## P3121 Se(10-10)/I4/mmm Ba2SnO4(001) heterojunction
r2SCAN+rVV10 with HSE06 band edges results
band offset VBM(Se) − VBM(Ba2SnO4): 1.37 eV
band offset CBM(Se) − CBM(Ba2SnO4): -1.48 eV

## Pbam PbZrO3(001)/I-42d ZnSiAs2(101) heterojunction
r2SCAN+rVV10 with HSE06 band edges results
band offset VBM(PbZrO3) − VBM(ZnSiAs2): -1.57 eV
band offset CBM(PbZrO3) − CBM(ZnSiAs2): 0.270 eV

## P-3m1 Ge2As2Te5(0001)/R-3m Sb2Te3(0001) heterojunction
r2SCAN+rVV10 with HSE06 band edges results
band offset VBM(Ge2As2Te5) − VBM(Sb2Te3): -0.0897 eV
band offset CBM(Ge2As2Te5) − CBM(Sb2Te3): 0.150 eV

## R-3 BaSnF6(01-12)/Pnma P2O5(100) heterojunction
r2SCAN+rVV10 with HSE06 band edges results
band offset VBM(BaSnF6) − VBM(P2O5): -0.233 eV
band offset CBM(BaSnF6) − CBM(P2O5): -0.0887 eV

## P43212 ZnP2(001)/I41/a CaMoO4(001) heterojunction
r2SCAN+rVV10 with HSE06 band edges results
band offset VBM(ZnP2) − VBM(CaMoO4): 3.54 eV
band offset CBM(ZnP2) − CBM(CaMoO4): 0.850 eV

## F-43m CdSe(110) on I-4 ZnIn2Te4(100), fit 2
r2SCAN+rVV10 with HSE06 band edges results
band offset VBM(CdSe) − VBM(ZnIn2Te4): -0.617 eV
band offset CBM(CdSe) − CBM(ZnIn2Te4): -0.673 eV

## P-3m1 CaMg2N2(0001)/R-3 CaSnF6(11-20) heterojunction, coincidence cell 2
r2SCAN+rVV10 with HSE06 band edges results
band offset VBM(CaMg2N2) − VBM(CaSnF6): 7.25 eV
band offset CBM(CaMg2N2) − CBM(CaSnF6): 2.58 eV

## P4/nmm PbClF(001) on P63/mmc MoSe2(0001)
r2SCAN+rVV10 with HSE06 band edges results
band offset VBM(PbClF) − VBM(MoSe2): -2.76 eV
band offset CBM(PbClF) − CBM(MoSe2): 0.123 eV

## F-43m BeSe(110) on Ia-3 Gd2O3(110), fit 2
r2SCAN+rVV10 with HSE06 band edges results
remark: 4f levels left out
band offset VBM(BeSe) − VBM(Gd2O3): 1.34 eV
band offset CBM(BeSe) − CBM(Gd2O3): -0.714 eV

## Ibam SiS2(110)/I41/a SrMoO4(001) heterojunction, coincidence cell 2
r2SCAN+rVV10 with HSE06 band edges results
band offset VBM(SiS2) − VBM(SrMoO4): 0.907 eV
band offset CBM(SiS2) − CBM(SrMoO4): -0.399 eV

## F-43m ZnTe(110)/Fm-3m MgO(100) heterojunction
r2SCAN+rVV10 with HSE06 band edges results
band offset VBM(ZnTe) − VBM(MgO): 1.17 eV
band offset CBM(ZnTe) − CBM(MgO): -3.49 eV

## P-4m2 Si3Ge(112) [diamond structure (110)]/R-3m KLaTe2(11-20) heterojunction, coincidence cell 2
r2SCAN+rVV10 with HSE06 band edges results
band offset VBM(Si3Ge) − VBM(KLaTe2): 0.621 eV
band offset CBM(Si3Ge) − CBM(KLaTe2): -0.513 eV